First-principles data

| Formula | Symmetry | Method | Distance to the next valence band [eV] |
|---|---|---|---|
| CsZrSe2F | P21/m | r²SCAN+rVV10 | 0.07 |
| Ca4BiO(PO4)3 | P21/m | r²SCAN | 0.00 |
| Sr6Al7O16F | I-42d | r²SCAN | 0.00 |
| NaSr2IO6 | P21/c | r²SCAN | 0.00 |
| bismuth arsenate (BiAsO$_{4}$) | #63 | r²SCAN | 0.00 |
| Mg$_{2}$GaNbN$_{4}$ | #31 | r²SCAN | 0.00 |
| Na2MgCl4 | Pbam | r²SCAN | 0.00 |
| Sr$_{6}$Te$_{3}$Se$_{2}$S | #12 | r²SCAN+rVV10 | 0.00 |
| zinc-blende beryllium polonide | - | r²SCAN | 0.00 |
| Cs$_{3}$Mg$_{2}$HgCl$_{9}$ | #164 | r²SCAN+rVV10 | 0.00 |
| Na$_{3}$NbSe$_{4}$ | #215 | r²SCAN+rVV10 | 0.00 |
| triamminetrichlororhodium(III) (Rh(NH$_{3}$)$_{3}$Cl$_{3}$) | #11 | r²SCAN+rVV10 | 0.00 |
| BaGeSi$_{3}$O$_{9}$ | #188 | r²SCAN | 0.12 |
| Ag$_{2}$ZnSnTe$_{4}$ | #82 | r²SCAN+rVV10 | 0.03 |
| Sr$_{5}$As$_{4}$ | #64 | r²SCAN+rVV10 | 0.27 |
| NaHgBrF2 | P21/m | r²SCAN+rVV10 | 0.06 |
| Sr2Ta2O7 | Fd-3m | r²SCAN | 0.00 |
| CsNaCeSe$_{3}$ | #11 | r²SCAN+rVV10 | 0.00 |
| Bi$_{3}$NbO$_{7}$ | #2 | r²SCAN | 0.30 |
| Rb3TlV2O8 | P-3m1 | r²SCAN | 0.00 |
| Li$_{3}$LaBi$_{2}$S$_{6}$ | #12 | r²SCAN | 0.65 |
| FrCaAsO$_{4}$ | #11 | r²SCAN | 0.04 |
| ErSm2K3Te6 | C2/m | r²SCAN+rVV10 | 0.00 |
| C22H16N2O12 | P-1 | r²SCAN+rVV10 | 0.07 |
| Ca3BeON2 | P4/mmm | r²SCAN | 0.00 |
| CsRh(SO$_{4}$)$_{2}$ | #147 | r²SCAN | 0.28 |
| Rb3Ba2PaS6 | C2/m | r²SCAN+rVV10 | 0.08 |
| C17H13N3OS | P21/m | r²SCAN+rVV10 | 0.47 |
| Dy$_{3}$InS$_{6}$ | #58 | r²SCAN | 0.00 |
| NaMgSb | #129 | r²SCAN+rVV10 | 0.00 |
| potassium lutetium diphosphate (KLuP$_{2}$O$_{7}$) | #14 | r²SCAN | 0.00 |
| C6H5BrN2O2 | Pna21 | r²SCAN+rVV10 | 0.00 |